Computed values

At the r2SCAN+rVV10 level, Bi₂In₃Sn in C2/c, monoclinic shows a states at Fermi level with spin-orbit coupling of 0.46 per eV per atom.
According to r²SCAN, AlAuN₂Zr₄ in P-6m2, hexagonal has a states at Fermi level with spin-orbit coupling of 0.42 per eV per atom.
At the r²SCAN level, CuGa₃Sn₄Sr₂ in P-4m2, tetragonal shows a states at Fermi level with spin-orbit coupling of 0.27 per eV per atom.
According to r²SCAN, Ge₂IrRhSr in I-4m2, tetragonal has a states at Fermi level with spin-orbit coupling of 0.24 per eV per atom.
According to r²SCAN, AgAu₂RhSc₄ in R-3m, rhombohedral has a states at Fermi level with spin-orbit coupling of 0.70 per eV per atom.
At the r²SCAN level, GaIrMnRu in F-43m, cubic shows a states at Fermi level with spin-orbit coupling of 0.52 per eV per atom.
According to r²SCAN, AuCu₁₂Pt₃ in P4/mmm, tetragonal has a states at Fermi level with spin-orbit coupling of 0.31 per eV per atom.
At the r²SCAN level, TcTlZr₂ in P4/mmm, tetragonal shows a states at Fermi level with spin-orbit coupling of 0.32 per eV per atom.
At the r2SCAN+rVV10 level, Cu₂ScTe₃ in P2₁/m, monoclinic shows a states at Fermi level with spin-orbit coupling of 0.33 per eV per atom.
According to r²SCAN, Ni₃Pt₄Rh in I4/mmm, tetragonal has a states at Fermi level with spin-orbit coupling of 1.15 per eV per atom and a cohesive energy with spin-orbit coupling of 5.03 eV/atom.
At the r²SCAN level, As₂Si₂TaZr in P4mm, tetragonal shows a states at Fermi level with spin-orbit coupling of 0.25 per eV per atom.
At the r²SCAN level, CuMg₁₄Sb in P-6m2, hexagonal shows a states at Fermi level with spin-orbit coupling of 0.39 per eV per atom.